Within r2SCAN meta-GGA, MgCaLiSiN3 in C2/m, #12 is found to have an α_e of 2.59, a conduction-band polaron binding energy of 187 meV, a Fröhlich electron-phonon coupling parameter for holes of 2.48, a stabilisation energy of the hole polaron of 177 meV, a polaron-renormalised hole mass of 2.2 m₀ and a mean polar LO phonon energy of 69 meV.
Within r2SCAN meta-GGA, Al2K2Sb2O7 in P-3m1, #164 is found to have an rms atomic displacement of potassium per Cartesian direction at 298 K of 0.136 angstrom, an rms atomic displacement of aluminum per Cartesian direction at 298 K of 0.096 angstrom, an rms atomic displacement of antimony per Cartesian direction at 298 K of 0.099 angstrom and an rms atomic displacement of oxygen per Cartesian direction at 298 K of 0.130 angstrom.